## slab of Si(110) whose top-layer atoms are each capped with one H, etch step (*Si)(*SiH)2Si(NH2) + HCl(g) → (*Si)(*SiH)SiCl(NH2) + *SiH2 (HCl breaking the Si-Si chain bond), simulation cell of 1.25 nm²
HSE06-D3(BJ)//r2SCAN+rVV10 with a ωB97M-V cluster correction results
remark: r2SCAN+rVV10 missed its lab check on barriers
E$_{act}$ (adsorbed reactants → TS): 1.70 eV
energy of the transition state with respect to the infinitely separated reactants: 1.38 eV
reverse barrier: 0.57 eV

## (111) surface of iridium with 25% of its fcc hollows occupied by oxygen in a 2×2 superstructure, Ti atom (bonded to 4 I, and to O and 2 Ir of the surface) of intact adsorbed TiI4, areal coverage of 0.98 per square nanometer
r2SCAN+rVV10 results
remark: at best metastable, as a reacted form is lower; a bond of the surface opens
length of the shortest titanium–iodine bond: 2.67 angstrom
length of the longest titanium–iodine bond: 2.97 angstrom
distance from adsorbate Ti to the bonded surface O atom: 1.73 angstrom
minimum adsorbate–substrate bond length d(Ti–Ir): 2.83 angstrom
longest Ti–Ir(surf) bond length: 2.84 angstrom
height relative to the topmost heavy atom of the surface before adsorption: 1.2 angstrom

## isolated slab with 8 metal-atom layers built from bulk P42/nmc ZrO$_{2}$ in the (112) orientation, indices for (a, b, c) = (3.6, 3.6, 5.2) Å, 1 NH$_{3}$(ads) per 37 Å² on each side
r2SCAN+rVV10 results
remark: not checked against measurements; the bare film is only metastable; it may have no barrier to the lower form; only metastable
adsorption energy per NH$_{3}$ relative to the bare film (negative if favorable): -1.538 eV

## argutite (GeO$_{2}$), Fe-for-Ge substitution (FeGe), charge -1, spin 5/2, about D2h symmetry, nucleus: O with 2 Ge at 1.84 to 1.85 Å and 1 Fe at 1.96 Å, 1.96 Å from the atom with the most spin, mean of 4 alike
r2SCAN on HSE06 geometries results
site spin magnetisation (Voronoi-cell integration): 0.123 electrons

## the reaction RuCl4* → RuCl3* + Cl* on Ru(0001) precovered with 9.8 O per nm², 1.02 nm² cell
optB88-vdW//rev-vdW-DF2 results
remark: the same calculation in rev-vdW-DF2 missed its lab check on clean surfaces' barriers
E$_{a}$ from the adsorbed reactant: 0.43 eV
apparent activation energy relative to the gas-phase reactant: -2.10 eV
coverage-induced shift of the transition-state energy from its clean-surface value, both relative to the gas phase: 3.67 eV

## hydrolytic Si–Cl bond cleavage by aqueous acid (H$_{3}$O⁺) in the Si(SiH$_{3}$)$_{3}$–Cl cluster model of halogen-etched Si, 1 extra explicit H2O, 1 M etchant, direct path, no adduct
ωB97M-V/SMD//B3LYP-D4 results
remark: this method missed its lab check; no saddle was found, so a constrained structure stands in for it; with so few waters the separated reactants lie too high, so the etchant seems too reactive
activation free energy with respect to the isolated reactants at 25 °C (Si–O formation with Si–Cl scission): 116.0 kJ mol⁻¹

## reaction MoHCp(CO)3* → MoH(CO)3* + (Cp)* on Mo(110) precovered with 9.1 NH per nm², in-plane cell area 1.75 nm²
harmonic transition-state theory on optB88-vdW//rev-vdW-DF2 results
remark: the same calculation in rev-vdW-DF2 missed its lab check on clean surfaces' barriers; an adsorbed state may be short-lived; it may split as it lands; the layer has a lower arrangement that the search missed; the barrier may be far too high, as the path may not begin at the reactant's lowest pose; only an estimate, as no saddle converged; may be too fast, as any rise to the separated fragments isn't counted
log10(k$_{f}$/s⁻¹) at 200 °C: -16.1
log10(k$_{f}$/s⁻¹) at 300 °C: -10.6
log10(k$_{f}$/s⁻¹) at 400 °C: -6.8

## single Co adatom on clean TaC(100)
r2SCAN+rVV10 results
remark: this method missed its lab check on metal adatoms; functionals disagree on its spin
E$_{ad}$, free-atom reference (negative for exothermic adsorption): -2.966 eV

## wurtzite ZnO (space group P63mc), Ga on Zn's site next to N on O's site, charge +1, spin 1/2, about Cs symmetry, nucleus: O with 4 Zn at 1.97 to 1.99 Å, 3.13 Å from the atom with the most spin, mean of 2 alike
hybrid DFT (HSE06) results
isotropic ¹⁷O hyperfine constant A$_{iso}$: -8.99 MHz
anisotropic ¹⁷O hyperfine coupling constant b (A∥ = a + 2b): -6.55 MHz
¹⁷O quadrupolar coupling constant C$_{Q}$: -0.50 MHz
EFG asymmetry parameter η: 0.47
site spin magnetisation (Voronoi-cell integration): 0.036 electrons
l = 0 projected spin population in the atom's PAW sphere: 0.002 electrons

## GaN (space group P63mc), recoiling N atom, wurtzite structure, bonded to 4 Ga, 192-atom cell at 0 K, kicked about 3° off the line of one of its bonds, towards that neighbour, 3° from pointing at a bonded neighbour, 71° from the c axis, on a line that passes 0.1 Å from the Ga atom 1.9 Å ahead
r2SCAN molecular dynamics results
remark: not checked against measurements; from the kinematics of one head-on collision with a free atom
minimum incident Xe ion energy to transfer the threshold displacement energy (any surviving defect): 81.5 eV
minimum electron kinetic energy to reach the recoil threshold for any residual lattice damage: 157 keV

## hydroxylated rutile SnO$_{2}$(110) with 4.7 terminal OH and 4.7 bridging OH per nm², reaction O-H* + InEt3 → O-InEt2* + C2H6 (first ligand exchange), A = 1.29 nm² per surface cell
RPBE//r2SCAN+rVV10 results
remark: not checked against measurements; charge probably enters the slab's conduction band, so it's sensitive to the k-mesh and method; sensitive to the slab's thickness
energy of adsorption before reaction, with negative values for bound states: 0.34 eV

## amorphous In-Zn mixed oxide with a molar In-to-Zn ratio of 2:1, O atom (bonded to 4 In at 2.10 to 2.26 Å), quenched sample no. 6, free of defects
r2SCAN with semicore states results
remark: such values missed their lab check; a learned potential made the glass
¹⁷O quadrupole coupling constant (C_Q): 3.83 MHz